Simulation summary

With r2SCAN+U+rVV10, we obtain for CsHg2MnCl8 [P-1] a mh at 10° to [001] of 6.0 m_0, an effective mass of holes at 10° to the a-axis of 9.4 m_0 and a hole effective mass at 8° from the normal to the ac plane of 14 m_0.
With r2SCAN+U, we obtain for dicalcium ferrite (Ca₂Fe₂O₅) [Fmmm] an effective hole mass parallel to b of 0.49 m_0 and a mh* along a of 0.53 m_0.
Calculations on Ag₇NbS₆ [Pc] with r2SCAN meta-GGA yield a hole effective mass along a direction 6° from [101̄] of 2.2 m_0, a hole effective mass at 25° from the a* axis of 2.7 m_0 and an effective hole mass parallel to b of 3.8 m_0.
Calculations on CsK2Mg3H9 [R-3m] with r2SCAN meta-GGA yield a hole effective mass mh* in the (001) plane of 1.2 m_0 and a mh* (∥ c) of 0.82 m_0.